Computed values

EuBiThO5 in No. 129; DFT-PBEsol; PBEsol energy gap between non-f states at the valency found in the Hubbard-I limit 0.0 eV
EuLuO2(OH)2 in P21/m; DFT-PBEsol; PBEsol energy gap between non-f states at the valency found in the Hubbard-I limit 3.6 eV
SmYSb in I4/mmm; DFT-PBEsol; PBEsol energy gap between non-f states at the valency found in the Hubbard-I limit 0.0 eV
CsEuCl3 in Pm-3m; DFT-PBEsol; PBEsol energy gap between non-f states at the valency found in the Hubbard-I limit 5.1 eV